Simulation summary

Crystal & System & Functional & Remark & Bader atomic charge q(Ir) in the electronic ground state [e] & Bader charge on core-ionised Ir, counting the hole's positive charge [e] & Initial-state Ir 4f7/2 CLS range over like atoms (max − min) [eV] \\
\hline
bare Ir(111) & surface Ir atom (bonded to 9 Ir, and to Cl and Ta of the adsorbate; 0.1 Å above the adsorbate-free surface's top heavy atom; one of 2 alike) beside the adsorbed product of the step TaCl5 → TaCl4* + Cl*, coverage 0.98 per nm² & r²SCAN on r²SCAN+rVV10 geometries & the product may have lower forms & -0.06 & -0.20 & 0.05 \\